With r2SCAN meta-GGA, we obtain for the La-Rh-Cu compound La₂RhCu [Amm2] a real part of the dielectric function at 633 nm of -3.2 and an imaginary part of the dielectric function at 633 nm of 20.
With r2SCAN meta-GGA, we obtain for the barium calcium silicide BaCaSi [P6̄2m] a real part of the dielectric function at 633 nm of 8.9 and an imaginary part of the dielectric function at 633 nm of 18.
Calculations on the calcium silver antimonide CaAg₃Sb₂ [Immm] with r2SCAN meta-GGA yield a real part of the dielectric function at 633 nm of 16 and an imaginary part of the dielectric function at 633 nm of 25.
Calculations on Ca₂Sc₄P₃O₂ [I4/mmm] with r2SCAN meta-GGA yield a real part of the dielectric function at 633 nm of 1.8 and an imaginary part of the dielectric function at 633 nm of 4.1.
Calculations on MgNi7Sb2 [I4/mmm] with r2SCAN meta-GGA yield a real part of the dielectric function at 633 nm of -12 and an imaginary part of the dielectric function at 633 nm of 18.
Calculations on Ca2Ir2ZnAl [Ibam] with r2SCAN meta-GGA yield a real part of the dielectric function at 633 nm of -4.9 and an imaginary part of the dielectric function at 633 nm of 23.
Calculations on the Ta-Al-Sn compound Ta₅Al₂Sn [Fmmm] with r2SCAN meta-GGA yield a real part of the dielectric function at 633 nm of 4.8 and an imaginary part of the dielectric function at 633 nm of 23.
With r2SCAN meta-GGA, we obtain for HfIrAl2 [Cmcm] a real part of the dielectric function at 633 nm of -1.5 and an imaginary part of the dielectric function at 633 nm of 20.
Calculations on Y2Pd2Si3 [Cmcm] with r2SCAN meta-GGA yield a real part of the dielectric function at 633 nm of 4.6 and an imaginary part of the dielectric function at 633 nm of 19.
With r2SCAN meta-GGA, we obtain for Ti3NiIr2ZnAl2 [Amm2] a real part of the dielectric function at 633 nm of 5.3 and an imaginary part of the dielectric function at 633 nm of 27.
Calculations on Ta3Mo4Cr [P4/mmm] with r2SCAN meta-GGA yield a real part of the dielectric function at 633 nm of -3.7 and an imaginary part of the dielectric function at 633 nm of 27.
With r2SCAN meta-GGA, we obtain for the Sr-Sc-Ag compound SrSc₄Ag₅ [P4/mmm] a real part of the dielectric function at 633 nm of -2.4 and an imaginary part of the dielectric function at 633 nm of 8.2.
Calculations on Mg3Pd20Si6 [Fm-3m] with r2SCAN meta-GGA yield a real part of the dielectric function at 633 nm of -8.4 and an imaginary part of the dielectric function at 633 nm of 15.
With r2SCAN meta-GGA, we obtain for the Zr-Ta-Ru compound ZrTa₄Ru₅ [P4/mmm] a real part of the dielectric function at 633 nm of 11 and an imaginary part of the dielectric function at 633 nm of 22.
With r2SCAN meta-GGA, we obtain for Cu₅Si₂S₇ [Cc] a real part of the dielectric function at 633 nm of 6.7 and an imaginary part of the dielectric function at 633 nm of 0.63.
With r2SCAN meta-GGA, we obtain for RhO2 [Pa-3] a real part of the dielectric function at 633 nm of 4.7 and an imaginary part of the dielectric function at 633 nm of 6.0.
Calculations on the Mn-Rh compound Mn₅Rh₃ [Cmmm] with r2SCAN meta-GGA yield a real part of the dielectric function at 633 nm of 4.3 and an imaginary part of the dielectric function at 633 nm of 33.
With r2SCAN meta-GGA, we obtain for Ti3Zn [Pm-3n] a real part of the dielectric function at 633 nm of -9.0 and an imaginary part of the dielectric function at 633 nm of 25.
With r2SCAN meta-GGA, we obtain for the Ca-Ag compound Ca₃Ag₈ [C2/m] a real part of the dielectric function at 633 nm of -12 and an imaginary part of the dielectric function at 633 nm of 8.8.
Calculations on the Mg-Au-In compound MgAu₂In [Pm] with r2SCAN meta-GGA yield a real part of the dielectric function at 633 nm of -15 and an imaginary part of the dielectric function at 633 nm of 19.
Calculations on the barium cobalt copper nitride Ba₂CoCuN [P4/mmm] with r2SCAN meta-GGA yield a real part of the dielectric function at 633 nm of 6.0 and an imaginary part of the dielectric function at 633 nm of 12.
Calculations on the Ti-W compound TiW [P2₁/m] with r2SCAN meta-GGA yield a real part of the dielectric function at 633 nm of -1.9 and an imaginary part of the dielectric function at 633 nm of 18.
With r2SCAN meta-GGA, we obtain for Ba4Ag2Au5 [P2/m] a real part of the dielectric function at 633 nm of -1.2 and an imaginary part of the dielectric function at 633 nm of 13.
Calculations on the Ba-Pt-Ga compound BaPt₂Ga [P6₃/mmc] with r2SCAN meta-GGA yield a real part of the dielectric function at 633 nm of -3.8 and an imaginary part of the dielectric function at 633 nm of 8.3.